Computed values

a (001)-oriented TiW$_{2}$ surface in I4/mmm, no. 139 (thickness t = 19.0 Å) was studied in DFT-r2SCAN, where its vacuum work function equals 4.00 eV.

Within DFT-PBEsol, the (11-20) surface of V2CoNi2Si4 in P3m1 (3.8 Å film) is found to have a vacuum work function of 4.57 eV.

Within HISS, a (110)-oriented BaZn$_{2}$ surface in Imma, no. 74 (thickness t = 10.5 Å) is found to have a vacuum work function of 2.74 eV.

Within DFT-r2SCAN, a slab model of the (110) surface of Ta$_{4}$VMo (approximately 9 Å thick, with Nb on the outermost V sites) is found to have a vacuum work function of 4.81 eV.

The (110) surface of MgCu5 in C2/m (10.0 Å film) was studied in DFT-HSE06, where its vacuum work function equals 4.30 eV.

Within r2SCAN+D3(BJ), the (10-10) surface of Mg3Y3Rh2Zn in P-62m (6.4 Å film) is found to have a vacuum work function of 3.15 eV.

Within DFT-PBEsol, a (100)-oriented PtNi$_{2}$Cu$_{5}$ surface in I4/mmm, no. 139 (thickness t = 7.2 Å) is found to have a vacuum work function of 4.98 eV.

a (001)-oriented MgIrO$_{4}$ surface in P2$_{1}$/c, no. 14 (thickness t = 5.0 Å) was studied in DFT-r2SCAN, where its vacuum work function equals 5.89 eV.

a (11-20)-oriented YMnC$_{2}$ surface in P6$_{3}$/mmc, no. 194 (thickness t = 5.0 Å) was studied in DFT-HSE06 (remark: doubtful: the cells may differ in a second way, such as a distortion that only some of them made, so their differences needn't come from the stated change), where its vacuum work function equals 2.39 eV.

Within DFT-PBEsol, a (100)-oriented Cs$_{2}$VF$_{4}$ surface in I4/mmm, no. 139 (thickness t = 8.5 Å) (remark: not the ground state) is found to have a vacuum work function of 1.07 eV.

Within DFT-PBEsol, the (100) surface of BaCuAs in I41md (8.8 Å film) is found to have a vacuum work function of 2.74 eV.

Within DFT-PBEsol, a (001)-oriented Cu$_{4}$MnTe$_{4}$ surface in I-42m, no. 121 (thickness t = 17.7 Å) is found to have a vacuum work function of 4.56 eV.